Computed values

Crystal	Space group	Method	Remark	Result
RbY2TlTe4	P-6m2	SCAN+rVV10	-	mh* (harmonic average over directions) 0.537 m0
Mg6HfO8	Fm-3m	mBJ	-	mh* (harmonic average over directions) 2.496 m0
ordered Zr0.25Ti0.75S2	P1	GFN1-xTB (tight binding)	-	mh* (harmonic average over directions) 0.402 m0; Voigt–Reuss–Hill shear modulus 29.34 GPa; Hill-averaged Young's modulus 74.19 GPa; highest Γ-point phonon frequency of the simulation cell 386.8 1/cm; mixing enthalpy with respect to P21/c TiS2 and P21/c ZrS2 -51.75 meV per atom; polycrystalline Poisson's ratio ν (Hill average) 0.265
strontium carbonate (SrCO3)	R3m	optB88-vdW	-	mh* (harmonic average over directions) 1.971 m0
Te3SeO8	Pm	PBEsol	-	mh* (harmonic average over directions) 1.510 m0
NaLi2YP2	P-3m1	PBEsol	-	mh* (harmonic average over directions) 0.297 m0; Voigt–Reuss–Hill shear modulus 46.95 GPa; Hill-averaged Young's modulus 106.4 GPa; elastic stiffness constant C11 138.6 GPa; elastic stiffness constant C12 26.12 GPa
YTlGeI6	P312	r²SCAN	-	mh* (harmonic average over directions) 2.179 m0
ordered Ca2Mg0.5Zn0.5PAs	Cm	r²SCAN+D3(BJ)	-	mh* (harmonic average over directions) 0.517 m0
CsRbK2I4	P2/m	PBEsol	-	mh* (harmonic average over directions) 1.052 m0; Voigt–Reuss–Hill shear modulus 5.37 GPa; Hill-averaged Young's modulus 13.91 GPa; polycrystalline Poisson's ratio ν (Hill average) 0.294; longitudinal sound speed in the polycrystalline material 2.288 km s⁻¹
AgCd2GaTe4	Pmn21	r²SCAN+D4	-	mh* (harmonic average over directions) 0.241 m0
InAl2NP2	I-4m2	TASK	-	mh* (harmonic average over directions) 0.329 m0
K2YScTe4	P2/m	TASK	-	mh* (harmonic average over directions) 0.391 m0
Tl2WO4	I-42m	rMGGAC	-	mh* (harmonic average over directions) 0.954 m0
BeSiBiSb	Cc	PBEsol	doubtful: the gap is so narrow that the bands may be inverted	mh* (harmonic average over directions) 0.175 m0
K3RbBeP2	R3m	PBEsol	doubtful	mh* (harmonic average over directions) 2.759 m0
YSc2GaN4	Pmmm	TASK	-	mh* (harmonic average over directions) 0.416 m0
Sn2TaSb3O12	P1	HSE06	-	mh* (harmonic average over directions) 1.345 m0; mixing enthalpy with respect to C2/c SnSb2O6 and C2/c SnTa2O6 -13.80 meV per atom
SrMgO4	C2	vdW-DF2	-	mh* (harmonic average over directions) 2.022 m0
Sr3SeO6	R-3	TM	doubtful	mh* (harmonic average over directions) 2.406 m0
Zn3SeTe2	P63mc	AM05	-	mh* (harmonic average over directions) 0.236 m0
CsAuH3	I4/mmm	optPBE-vdW	-	mh* (harmonic average over directions) 0.634 m0; Voigt–Reuss–Hill shear modulus 7.82 GPa; Hill-averaged Young's modulus 19.70 GPa; elastic stiffness constant C11 24.58 GPa; elastic stiffness constant C12 7.22 GPa; elastic stiffness constant C13 8.78 GPa
KRb4CuO2Se	P4/mmm	PBEsol+U	doubtful	mh* (harmonic average over directions) 2.091 m0
KrCl2	P42/mnm	rVV10	doubtful	mh* (harmonic average over directions) 7.048 m0
NaBiZr2O6	R3	r²SCAN	-	mh* (harmonic average over directions) 3.543 m0
BiGaO2S	P4mm	MGGAC	-	mh* (harmonic average over directions) 0.699 m0
KTlCu2BrCl3	P1	HSE06	-	mh* (harmonic average over directions) 1.441 m0; Voigt–Reuss–Hill shear modulus 3.34 GPa; Hill-averaged Young's modulus 8.81 GPa; highest Γ-point phonon frequency of the simulation cell 383.3 1/cm; polycrystalline Poisson's ratio ν (Hill average) 0.319; longitudinal sound speed in the polycrystalline material 1.821 km s⁻¹
ordered Ga0.8Al0.2As	I-4m2	EV93	-	mh* (harmonic average over directions) 0.161 m0
ordered Mg0.8Zn0.2S0.4Te0.2Se0.4	Cm	r²SCAN+D4	-	mh* (harmonic average over directions) 0.592 m0
RbNa2BiBr6	R3	PBEsol	-	mh* (harmonic average over directions) 2.760 m0; Voigt–Reuss–Hill shear modulus 4.80 GPa; Hill-averaged Young's modulus 12.93 GPa; elastic stiffness constant C11 20.50 GPa; elastic stiffness constant C12 12.66 GPa
BaLuO6Br	P312	r²SCAN	doubtful	mh* (harmonic average over directions) 4.472 m0
ordered CaBr3.5Cl0.5	P1	PBEsol	-	mh* (harmonic average over directions) 1.439 m0; Voigt–Reuss–Hill shear modulus 7.90 GPa; Hill-averaged Young's modulus 20.17 GPa; highest Γ-point phonon frequency of the simulation cell 285.2 1/cm; mixing enthalpy with respect to P-1 CaCl4 and P-1 CaBr4 22.70 meV per atom; polycrystalline Poisson's ratio ν (Hill average) 0.277
MgAl2SnO6	R3	r²SCAN	-	mh* (harmonic average over directions) 1.808 m0